Within HSE06 hybrid DFT, the (001) surface of KTlCdSnTe4 (I222) (12.7 Å film) is found to have a γ_surf of 0.13 J/m^2.

Within r2SCAN meta-GGA, the (110) surface of NiAu2Zn3 (P4/mmm) (8.5 Å film) is found to have a γ_surf of 1.12 J/m^2.

The (001) surface of LaRhBN (P4/nmm) (7.5 Å film) was studied in PET-OMAD-S (machine-learned potential), where its γ_surf equals 0.63 J/m^2.

Within DFT (PBEsol), the (0001) face of Cu₃In₂ (P3̄m1) (thickness t = 21.5 Å) is found to have a γ_surf of 1.11 J/m^2.

Within HSE06 hybrid DFT, the (010) face of HfMnO₄ (P2/c) (thickness t = 10.3 Å) (remark: not the ground state) is found to have a γ_surf of 1.01 J/m^2.

Within DFT (PBEsol), the (0001) face of MnFe₃ (P6₃/mmc) (thickness t = 7.8 Å) (remark: doubtful) is found to have a γ_surf of 3.16 J/m^2.

Within HISS, the (112̄0) face of ScAuIn (P6₃/mmc) (thickness t = 9.5 Å) (remark: doubtful: it includes the strain energy of another functional's geometry) is found to have a γ_surf of 1.20 J/m^2.

The (110) surface of Ti2Pd2GaBi (I-42d) (8.6 Å film) was studied in PET-OMat-S (machine-learned potential), where its γ_surf equals 1.27 J/m^2.

Within HSE06 hybrid DFT, the (001) face of NbMo₂ (I4/mmm) (thickness t = 14.3 Å) (remark: doubtful: it includes the strain energy of another functional's geometry) is found to have a γ_surf of 4.21 J/m^2.

Within HSE06 hybrid DFT, the (110) face of In₂GeTe (I4̄2d) (thickness t = 9.0 Å) is found to have a γ_surf of 0.41 J/m^2.

The (001) face of K₄InBr₅ (I4/m) (thickness t = 9.8 Å) was studied in MS-B86bl (remark: doubtful: it includes the strain energy of another functional's geometry), where its γ_surf equals 0.06 J/m^2.

Within HSEsol, the (112̄0) face of CaZn (R3̄m) (thickness t = 10.9 Å) (remark: doubtful: it includes the strain energy of another functional's geometry) is found to have a γ_surf of 0.81 J/m^2.